Calculated properties

crystal  space group  system  method  result
Ta4Nb4W  I4/mmm, tetragonal  spin-orbit: if heavy  the Boltzmann equation for a metal (on r²SCAN's electron-phonon coupling, with PBEsol's spin-orbit correction)  r2SCAN electron-phonon resistivity at 300 K, SOC-corrected where applicable 25.47 μΩ-cm; smallest principal value of the phonon-limited resistivity tensor at 300 K 16.27 μΩ-cm; resistivity anisotropy ρ_max/ρ_min 2.18; conduction-electron mean free path at 300 K calculated with r2SCAN plus any correction for spin-orbit interaction 2.9 nm; Drude relaxation time at 300 K (r2SCAN, with any spin-orbit correction) 5.0 fs; line resistivity at 8 nm linewidth and 300 K (square cross-section, r2SCAN with any spin-orbit coupling correction) 20.7 μΩ-cm
Ti3CAs  Cmcm, orthorhombic  spin-orbit: if heavy  phonons alone in r²SCAN, at 300 K  r2SCAN electron-phonon resistivity at 300 K, SOC-corrected where applicable 33.85 μΩ-cm; conduction-electron mean free path at 300 K calculated with r2SCAN plus any correction for spin-orbit interaction 5.7 nm
TaAl2  I41/amd, tetragonal  spin-orbit: if heavy  the Boltzmann equation for a metal (on r²SCAN's electron-phonon coupling, with PBEsol's spin-orbit correction)  r2SCAN electron-phonon resistivity at 300 K, SOC-corrected where applicable 46.23 μΩ-cm; smallest principal value of the phonon-limited resistivity tensor at 300 K 40.20 μΩ-cm; resistivity anisotropy ρ_max/ρ_min 1.64; conduction-electron mean free path at 300 K calculated with r2SCAN plus any correction for spin-orbit interaction 6.4 nm; Drude relaxation time at 300 K (r2SCAN, with any spin-orbit correction) 13.7 fs; line resistivity at 8 nm linewidth and 300 K (square cross-section, r2SCAN with any spin-orbit coupling correction) 61.4 μΩ-cm
CaZn5  P6/mmm, hexagonal  spin-orbit: if heavy  phonons alone in r²SCAN, at 300 K  r2SCAN electron-phonon resistivity at 300 K, SOC-corrected where applicable 12.19 μΩ-cm; conduction-electron mean free path at 300 K calculated with r2SCAN plus any correction for spin-orbit interaction 10.7 nm
BiSc4Te3  R3m, rhombohedral  spin-orbit: if heavy  the Boltzmann equation for a metal (on r²SCAN's electron-phonon coupling, with PBEsol's spin-orbit correction)  r2SCAN electron-phonon resistivity at 300 K, SOC-corrected where applicable 58.47 μΩ-cm; smallest principal value of the phonon-limited resistivity tensor at 300 K 54.21 μΩ-cm; resistivity anisotropy ρ_max/ρ_min 1.28; conduction-electron mean free path at 300 K calculated with r2SCAN plus any correction for spin-orbit interaction 4.8 nm; Drude relaxation time at 300 K (r2SCAN, with any spin-orbit correction) 11.4 fs; line resistivity at 8 nm linewidth and 300 K (square cross-section, r2SCAN with any spin-orbit coupling correction) 79.1 μΩ-cm
Hf2Ti3C4  C2/m, monoclinic  spin-orbit: if heavy  the Boltzmann equation for a metal (on r²SCAN's electron-phonon coupling, with PBEsol's spin-orbit correction)  r2SCAN electron-phonon resistivity at 300 K, SOC-corrected where applicable 22.84 μΩ-cm; phonon-limited resistivity at 300 K along the most conductive direction (r2SCAN, with any spin-orbit correction) 16.36 μΩ-cm; maximum-to-minimum directional resistivity ratio from r2SCAN with any spin-orbit coupling correction 2.55; conduction-electron mean free path at 300 K calculated with r2SCAN plus any correction for spin-orbit interaction 8.6 nm; Drude scattering time τ at 300 K 18.39 fs; line resistivity at 8 nm linewidth and 300 K (square cross-section, r2SCAN with any spin-orbit coupling correction) 29.8 μΩ-cm